Computed values

Task: estimate the rev-vdW-DF2 result for Mo3PtS7Te (Pm, monoclinic) ([100] axis strained by +2.4%, remaining dimensions unchanged) (remark: doubtful: the average over energy may be far from the value at the Fermi level itself, and can even change the other way).
Answer: density of states N(E) averaged over approximately EF ± 0.4 eV 0.176 states/eV per atom

Q: What does HISS give for FeMnTi2 (Fm-3m, cubic)?
A: The density of states N(E) averaged over approximately EF ± 0.4 eV is 0.460 states/eV per atom, the spin polarization near the Fermi level is 5.18 % and the largest single-site spin moment (m_max) is 0.748 μB.

Task: estimate the r²SCAN result for Ag2AlZn5 (Pbam, orthorhombic) (ε_biax = +3% in the (010) plane).
Answer: density of states N(E) averaged over approximately EF ± 0.4 eV 0.281 states/eV per atom and mean in-plane normal stress in the tension-positive convention 3.751 GPa

Task: estimate the AM05 result for MnNb2Se4 (C2/m, monoclinic) (ferromagnetic configuration).
Answer: density of states N(E) averaged over approximately EF ± 0.4 eV 0.507 states/eV per atom, spin polarization near the Fermi level 11.22 % and largest single-site spin moment (m_max) 3.790 μB

Q: What does r2SCAN+SOC give for Ag8AuLa10Zn (I4/mmm, tetragonal)?
A: The density of states N(E) averaged over approximately EF ± 0.4 eV is 0.962 states/eV per atom.

Task: estimate the optB88-vdW result for Hf2S2SeTe (P21/m, monoclinic) (fixed Pt2S2SeTe cell).
Answer: density of states N(E) averaged over approximately EF ± 0.4 eV 0.386 states/eV per atom

Task: estimate the LDA result for spinel MgO4Ti2 (ε_biax = -3.6% in the (111) plane).
Answer: density of states N(E) averaged over approximately EF ± 0.4 eV 0.571 states/eV per atom

Task: estimate the r²SCAN result for B6Y (Pm-3m, cubic).
Answer: density of states N(E) averaged over approximately EF ± 0.4 eV 0.121 states/eV per atom, VRH shear modulus G 90.69 GPa, VRH Young's modulus 232.8 GPa, C11 479.6 GPa, C12 29.09 GPa and C13 28.80 GPa
In experiments on it, the Young's modulus is 383 GPa.

Q: What does LDA give for B2Mn5 (C2/c, monoclinic) (under uniaxial strain of +3% in the [010] direction) (remark: doubtful)?
A: The density of states N(E) averaged over approximately EF ± 0.4 eV is 1.026 states/eV per atom, the spin polarization near the Fermi level is 9.90 % and the largest single-site spin moment (m_max) is 1.599 μB.

Task: estimate the r²SCAN result for BCaCo3Cu (P6/mmm, hexagonal) (ε_biax = +1.5% in the (0001) plane).
Answer: density of states N(E) averaged over approximately EF ± 0.4 eV 0.752 states/eV per atom, spin polarization near the Fermi level -60.36 % and largest single-site spin moment (m_max) 1.095 μB

Task: estimate the TASK result for Ag2Ga2MgY2 (P1, triclinic) (P1-ordered).
Answer: density of states N(E) averaged over approximately EF ± 0.4 eV 0.483 states/eV per atom

Task: estimate the HSE06+D3(BJ) result for Sn5SSe5Te4 (P3m1).
Answer: density of states N(E) averaged over approximately EF ± 0.4 eV 0.150 states/eV per atom

Task: estimate the PBEsol result for In4Ni3PdSr4 (Pm, monoclinic).
Answer: density of states N(E) averaged over approximately EF ± 0.4 eV 0.621 states/eV per atom

Q: What does HSE06 give for N4ScTi3 (P63/mmc, hexagonal)?
A: The density of states N(E) averaged over approximately EF ± 0.4 eV is 0.290 states/eV per atom.

Q: What does r²SCAN give for P9Se4S2 (P-1) (on the lattice of As9Se4S2)?
A: The density of states N(E) averaged over approximately EF ± 0.4 eV is 0.358 states/eV per atom.

Task: estimate the N12 result for N8Ti3Y5 (R-3m, rhombohedral) (under uniaxial strain of +1.6% in the [1-100] direction).
Answer: density of states N(E) averaged over approximately EF ± 0.4 eV 0.287 states/eV per atom, E_strain 3.010 meV per atom and applied uniaxial stress (σ > 0 for tension) 5.140 GPa